DFT results

According to GFN1-xTB (tight binding), Ti2SeS (Imm2) has a density of states within about 0.4 eV of the Fermi level of 2.835 states/eV per atom.
At the PBEsol level, a neutral C interstitial in BaAl2 (Fd-3m) (24-atom cell) shows a density of states within about 0.4 eV of the Fermi level of 0.438 states/eV per atom.
At the PBE level, N substituting for O (2-fold site) in HgGeO3 (R32) (1 in 18) shows a density of states within about 0.4 eV of the Fermi level of 0.176 states/eV per atom.
At the r2SCAN level, Ta substituting for Th in ThIr2 (Fd-3m) (1 in 8) shows a density of states within about 0.4 eV of the Fermi level of 0.830 states/eV per atom.
According to PBEsol, a lithium-on-nickel substitution (next to 9 Ni and 3 Pt) in FePtNi4 (P3m1) (dopant: Li, 25%) has a density of states within about 0.4 eV of the Fermi level of 0.932 states/eV per atom, a spin polarisation near the Fermi level of -41.47 %, a net spin moment of the cell of 4.152 μB and a largest spin moment on one atom of 2.516 μB.
At the r2SCAN level, a neutral native iridium interstitial in Rb2IrF6 (P-3m1) (27 atoms/cell) (remark: doubtful) shows a density of states within about 0.4 eV of the Fermi level of 0.179 states/eV per atom and a spin polarisation near the Fermi level of -56.71 %.
At the PBE+D3(BJ) level, an antimony-on-niobium substitution in NbWS4 (R3m) (1 of 4 replaced) shows a density of states within about 0.4 eV of the Fermi level of 0.244 states/eV per atom.
At the LDA level, TiTaSi4 (Pmma) shows a density of states within about 0.4 eV of the Fermi level of 0.365 states/eV per atom.